Computed values

## Ti2Pd3Te8Se2 [P3m1]
r²SCAN+rVV10+SOC results
D(E) averaged from about 0.4 eV below to about 0.4 eV above EF: 0.569 states/eV per atom

## ordered PtNi3Ge1.5Si2.5 [Pm], neutral Ni monovacancy (V(Ni)) (site 4 of 6), 32-atom supercell
PBEsol results
D(E) averaged from about 0.4 eV below to about 0.4 eV above EF: 0.323 states/eV per atom

## Ba2AgSi [R3m], (11-20) surface, 4.6 Å film
r²SCAN+SOC results
remark: doubtful
D(E) averaged from about 0.2 eV below to about 0.2 eV above EF: 0.667 states/eV per atom

## tetragonal Ru2Ge3, Mg on the Ru site (Mg(Ru)) (site 1 of 3), 1-in-16 replacement
SevenNet-l3i5+D3(BJ) (machine-learned potential) results
substitutional energy: 1.1 eV

## ZrIBr2 [Cmcm], neutral He interstitial, 32-atom cell
optPBE-vdW results
remark: doubtful: the cells may differ in a second way, such as a distortion that only some of them made, so their differences needn't come from the stated change
D(E) averaged from about 0.4 eV below to about 0.4 eV above EF: 0.661 states/eV per atom

## AgAl3 intermetallic [P4/nmm], (100) surface plane, t_film = 10.1 Å
HSE06 results
theoretical VBM–CBM gap: 0.0 eV

## TiP2S6 [R3], neutral interstitial Li (Li(i)), 36-atom supercell
PBEsol results
net μ_spin per cell: 1 μ_B
maximum local spin moment: 0.335 μ_B

## YPdZn [P-62m], (10-10) surface, 6.2 Å film
PBEsol results
E_surf: 1.5 J/m²

## magnesium hafnium oxide Mg2HfO4 [I41/amd]
HSE06 results
theoretical widest band gap in the vicinity of the Fermi level: 6.138 eV
theoretical highest occupied to lowest unoccupied eigenvalue gap: 6.138 eV

## (110)-oriented B2 VRu surface [Pm-3m], t_film = 10.5 Å
r2SCAN results
E_vac − EF: 4.7 eV

## beta-PtO2 [Pnnm], (100) surface, 13.4 Å film
HISS results
theoretical minimum vertical band gap: 1.020 eV

## Pt4NiCu4 intermetallic [I4/mmm]
r2SCAN results
elastic constant C33: 245.2 GPa
elastic constant C44: 91.98 GPa
VRH Poisson's ratio: 0.371
longitudinal acoustic velocity (polycrystalline average): 4.397 km/s
polycrystalline shear wave velocity: 1.993 km/s
Debye temperature ΘD from the average sound velocity: 282.8 K

## cesium manganese tin telluride Cs2MnSnTe4 [P-1], Bi on the Mn site (Bi(Mn)), 1-in-4 replacement
r2SCAN results
substitutional energy: 2.0 eV

## Si2CGe [Pm], neutral Si monovacancy (V(Si)) (site 3 of 8), 32-atom supercell
r2SCAN results
average outward movement of the atoms coordinating the defect site: 0.072 angstrom
largest atomic shift in the host crystal: 1.978 angstrom

## TiVC [I41md], (110) surface, 6.4 Å film
r2SCAN results
E_surf: 2.2 J/m²

## ordered Sn0.125Ge0.4375Si0.4375 [Pm], P on the Sn site (P(Sn)) (next to 3 Ge and 1 Si), 1-in-4 replacement
r2SCAN results
theoretical highest occupied to lowest unoccupied eigenvalue gap: 0.000 eV

## YAg7Al5 [C2], neutral Ag-on-Al antisite (site 1 of 3), 26-atom cell
r²SCAN+SOC results
D(E) averaged from about 0.4 eV below to about 0.4 eV above EF: 0.300 states/eV per atom

## ordered BiSbSe1.5Te1.5, neutral Bi antisite on the Te site (Bi(Te)) (3-fold site) in a sheet, 20-atom supercell
PBEsol results
net μ_spin per cell: 0.991 μ_B
maximum local spin moment: 0.163 μ_B

## Cs2KI3 [P-3m1], (11-20) surface, 10.5 Å film
HSE12 results
IP: 6.1 eV

## barium titanium sulfide BaTiS4 [C2/c]
PBEsol results
Voigt–Reuss–Hill shear modulus: 12.54 GPa
aggregate Young's modulus Y (VRH): 33.66 GPa
VRH Poisson's ratio: 0.342
longitudinal acoustic velocity (polycrystalline average): 4.009 km/s
polycrystalline shear wave velocity: 1.966 km/s

## BaPdCuGa [R3m]
HSE06 results
remark: doubtful: it includes the strain energy of another functional's geometry
formation energy from the elements: -0.5 eV atom⁻¹

## ZrRhSn intermetallic [P-62c], Pb on the Sn site (Pb(Sn)), 1-in-12 replacement
r2SCAN results
lattice parameter along the a axis: 7.367 angstrom
lattice parameter c: 7.300 angstrom
mean distance between the dopant and its 4 nearest neighbours: 2.766 angstrom
relative change in mean atomic volume: 0.361 %

## ordered Hg0.5Zn0.5S, film, in (11-20) orientation,, thickness t ≈ 8 Å (ordered-cell indices)
PBEsol results
electron affinity χ: 4.5 eV

## titanium(IV) selenide [P63/mmc], free-standing 2D crystal, 1-layer slab
TM results
D(E) averaged from about 0.2 eV below to about 0.2 eV above EF: 0.301 states/eV per atom

## VCr2Mn intermetallic [F-43m], (110) surface plane, t_film = 6.0 Å
rMS-RPBEl results
remark: doubtful: the run may have ended in a false, metastable or unconverged electronic or spin state
E_vac − EF: 4.5 eV

## CaY3 intermetallic [P-6m2], Sr on the Y site (Sr(Y)) (next to 12 Y), 1-in-27 replacement
PBEsol results
substitutional energy: 0.8 eV

## Mg2Cd4Se5Te [P3m1], Al on the Mg site (Al(Mg)) (next to 3 Se and 1 Te), 1-in-8 replacement
r2SCAN results
lattice parameter along the a axis: 4.357 angstrom
lattice parameter c: 21.24 angstrom
mean distance between the dopant and its 4 nearest neighbours: 2.539 angstrom
relative change in mean atomic volume: 0.104 %

## RhCu2 intermetallic [P-3m1], (0001) surface plane, t_film = 12.5 Å
PBEsol results
E_surf: 1.9 J/m²

## YSiTe3 [P-31m]
r²SCAN+D3(BJ) results
lattice parameter along the a axis: 7.255 angstrom
lattice parameter c: 7.298 angstrom

## La2Rh2Ga [Cmce], (110) surface, 7.6 Å film
PET-OMat-S (machine-learned potential) results
E_surf: 1.0 J/m²

## Sc6RuGe2 [P-62m]
PBEsol results
D(E) averaged from about 0.2 eV below to about 0.2 eV above EF: 0.828 states/eV per atom
Voigt–Reuss–Hill shear modulus: 48.86 GPa
aggregate Young's modulus Y (VRH): 124.0 GPa
elastic constant C11: 149.4 GPa
elastic constant C12: 57.44 GPa
elastic constant C13: 66.30 GPa

## beta-MoB2 [R-3m], Hf substituting for Mo, 1 in 8
r²SCAN+SOC results
D(E) averaged from about 0.4 eV below to about 0.4 eV above EF: 0.258 states/eV per atom